Calculated properties

crystal	symmetry	case	method	remark	result	measured
MnCr2Se4(20-1) slab	C2/m	terminated by Se over Cr, Se and Mn, from the bulk band edges	HSE	-	ionization energy 5.76 eV	-
Ba2SrO3	P-3m1	(10-11) surface, ending in half a plane of Ba over O and Ba, from the bulk band edges	r²SCAN	-	electron affinity 0.19 eV	-
RbF·H2O(011) slab	Pnma	terminated by H over O, H and Rb	r²SCAN	-	surface energy 0.25 J/m²	-
moganite (silicon dioxide)	-	boron at the silicon position, 8f site at (0.17, 0.25, 0.15)	r2SCAN with HSE06 band edges	further charges may be stable	emission width at 300 K (electron capture at charge 0) 0.95 eV	-
Bi6WO12	R-3	oxygen vacancy, 18f site at (0.04, 0.2, 0.39)	HSE	-	transition level above valence band (+2/0) 2.07 eV; transition level below conduction band (+2/0) 1.25 eV	-
Bi3GaS6(110) slab	Cmc2_1	terminated by S over Bi	r2SCAN+rVV10	-	outer atoms move out from slab middle (S) -0.07 Å	-
BaSi2O2N2	Pbcn	carbon at the nitrogen position	r2SCAN with HSE06 band edges	-	transition level above valence band (+1/0) 0.74 eV; transition level below conduction band (+1/0) 3.69 eV; transition level above valence band (0/-1) 2.27 eV; transition level below conduction band (0/-1) 2.16 eV	-
Zr2GaC(10-11) slab	R-3m	terminated by half a layer of Ga over Zr	r²SCAN	-	tensile surface stress averaged over directions 1.2 N/m	-
Sr3CaCu4O8(010) slab	Pmmm	terminated by half a layer of Cu4O4 over Sr3CaO4	r²SCAN	-	surface energy 1.08 J/m²	-
Ca2Pt3O8	R-3m	yttrium at the calcium position, host decomposition products as atomic reservoirs	r2SCAN with HSE06 band edges	further charges may be stable	formation energy with Fermi level at valence band top (charge +1) -0.40 eV; formation energy with Fermi level at valence band top (charge 0) 1.56 eV	-
AgCuZnSnTe4(101) slab	I-4	terminated by half a layer of Zn over Te	r2SCAN+rVV10	-	mean surface energy 0.49 J/m²; mean tensile surface stress averaged over directions 0.1 N/m	-
TlDySe2	R-3m	Tl on Se's site, in the growth that favours it most	r2SCAN+rVV10 with HSE06 band edges	further charges may be stable	formation energy with Fermi level in mid gap 2.61 eV	-
NiPSe3	C2/m	(130) surface, ending in 2 Se over Se, from the bulk band edges	r2SCAN+rVV10	-	ionization energy 5.84 eV	-
cubic barium tin oxide(210) slab	-	terminated by half a layer of BaO over SnO2, from the bulk band edges	HSE	-	ionization energy 5.91 eV	BaSnO3 (Pm-3m): ionisation energy = 7.01 eV
double perovskite Ba2MgUO6	-	neutral barium vacancy, Ba-rich limit	r²SCAN	-	unrelaxed formation energy 10.07 eV; change of net moment 2 μB	-
Ca6ZrSe8(210) slab	Fm-3m	terminated by Se over 2 Ca (out of Ca4Se2), Se, ZrSe2 (out of Ca2ZrSe2) and Se, from the bulk band edges	r2SCAN+rVV10	-	electron affinity 3.35 eV	-
BaZnSnS4	Fdd2	sulfur vacancy, site multiplicity 16, Wyckoff letter b, coordinates 0.13, 0.46, 0.88	DD-RSH-CAM	further charges may be stable	transition level above valence band (+2/+1) 1.48 eV; transition level below conduction band (+2/+1) 2.69 eV; transition level above valence band (+1/0) 1.48 eV; transition level below conduction band (+1/0) 2.69 eV	-
BaCuN(110) slab	C2/c	terminated by N over Ba	r²SCAN	-	work function 2.12 eV	-
YCu2Ge2(001) slab	I4/mmm	terminated by Y over Ge and, on the other side, terminated by Ge over 2 Cu	r²SCAN	-	mean surface energy 1.56 J/m²; mean tensile surface stress averaged over directions -0.4 N/m	-
CuCdGaS3	Cm	copper vacancy, growth conditions most conducive to defect formation	r2SCAN with HSE06 band edges	further charges may be stable	formation energy with Fermi level in mid gap 0.03 eV	-
monoclinic ZrO2	P21/c	Sc on Zr's site next to Ta on Zr's site	HSE	-	net spin moment (charge +2) 2 μB; net spin moment (charge +1) 1 μB; net spin moment (charge 0) 0 μB; net spin moment (charge -1) 1 μB	-
BaHgSe2	Pmc2_1	barium vacancy, 2a position with (x, y, z) = (0, 0.39, 0.32)	r2SCAN+rVV10 with HSE06 band edges	-	transition level above valence band (+2/-2) 0.47 eV; transition level below conduction band (+2/-2) 1.10 eV	-
PdGeS3	C2/m	interstitial sulfur	r2SCAN+rVV10 with HSE06 band edges	further charges may be stable	zero phonon line (electron capture at charge +2) 1.86 eV; relaxation energy (electron capture at charge +2) 0.43 eV; mean phonon energy (electron capture at charge +2) 24 meV; lower bound on the Huang Rhys factor (electron capture at charge +2) 17.9; classical barrier to nonradiative capture (electron capture at charge +2) 1.22 eV; emission peak if radiative (electron capture at charge +2) 1.44 eV	-
K2Zn(H2P2O7)2·2H2O	P-1	nitrogen at the oxygen position, 2i, frac. coords. 0.24 0.49 0.83, growth conditions minimizing the defect's E_form	r2SCAN with HSE06 band edges	-	formation energy with Fermi level in mid gap 3.02 eV	-